Simulation summary

| Formula | System | Functional | Remark | Result |
|---|---|---|---|---|
| amorphous HfO₂ surface with an OH density of 6.7 nm⁻² | reaction O-H* + InMe3 → O-InMe2* + CH4 (InMe3 = trimethylindium) at a full inhibitor layer of butanethiol (bound by BuSH + OH* → C4H9S* + H2O; 3.3 per nm²), 1.19 nm² supercell, gas pressure 10 Pa | transition-state theory on ωB97M-V//r2SCAN+rVV10 | not checked against measurements; one patch of a glass that a learned potential made; with estimated vibrations | common logarithm of the net per-site reaction rate in s⁻¹ at 150 °C, competition from other reactions ignored -0.7; common logarithm of the net per-site reaction rate in s⁻¹ at 250 °C, competition from other reactions ignored -0.9; common logarithm of the net per-site reaction rate in s⁻¹ at 350 °C, competition from other reactions ignored -1.1 |
| NH₂-functionalized α-cristobalite SiO₂(101) (4.9 groups nm⁻²) | reaction N-H* + Hf(MeCp)2Me(OMe) → N-Hf(MeCp)2(OMe)* + CH4 (Hf(MeCp)2Me(OMe) = methoxo(methyl)bis(methylcyclopentadienyl)hafnium), 1.63 nm² supercell, gas pressure 10 Pa | transition-state theory on optB88-vdW//r2SCAN+rVV10 | r2SCAN+rVV10 missed its lab check on sticking probabilities; the slab has a lower form; the surface is metastable, as it has a lower form; with estimated vibrations | common logarithm of the net per-site reaction rate in s⁻¹ at 150 °C, competition from other reactions ignored -7.2; common logarithm of the net per-site reaction rate in s⁻¹ at 250 °C, competition from other reactions ignored -6.7; common logarithm of the net per-site reaction rate in s⁻¹ at 350 °C, competition from other reactions ignored -6.3; common logarithm of the net per-site reaction rate in s⁻¹ at 450 °C, competition from other reactions ignored -6.0 |